[r²SCAN] InAl3P4 in P-43m, Pd_In defect, an ordered alloy: Bader charge of the Pd atom (defect charge +2) = 0.03 e, Bader charge of the Pd atom (defect charge -2) = -0.11 e
[harmonic transition-state theory on optB88-vdW//rev-vdW-DF2] the reaction Rh(C2H4)2(Cp)* → Rh(cyclo[CCHCHCHCH])(C2H4)2* + H* on Rh(111) precovered with 7.6 CO per nm², 1.57 nm² cell (remark: the same calculation in rev-vdW-DF2 missed its lab check on clean surfaces' barriers; may be too fast, as any rise to the separated fragments isn't counted): log10 of the forward rate constant in s⁻¹ (200 °C) = 4.9, log10 of the forward rate constant in s⁻¹ (300 °C) = 6.3, log10 of the forward rate constant in s⁻¹ (400 °C) = 7.4
[HSE06-D3//r²SCAN+rVV10] SiH2I2 adsorbed on hydroxylated β-Ga2O3(010), with 5.8 terminal OH and 5.8 bridging OH per nm², coverage 0.73 per nm², intact (remark: not checked against measurements; at best metastable, as a reacted form is lower in r2SCAN+rVV10): adsorption energy (negative if bound) = -0.83 eV
[ωB97M-V//r²SCAN+rVV10] Cl-terminated Ge(110), neutral Pb atom on Ge's site, 1.36 nm² cell (remark: r2SCAN+rVV10 missed its lab check; includes the strain of a crowded layer): segregation energy from the sixth atomic layer to the second atomic layer (negative if favourable) = -0.08 eV, segregation energy from the sixth atomic layer to the third atomic layer (negative if favourable) = -0.07 eV, segregation energy from the sixth atomic layer to the fourth atomic layer (negative if favourable) = -0.04 eV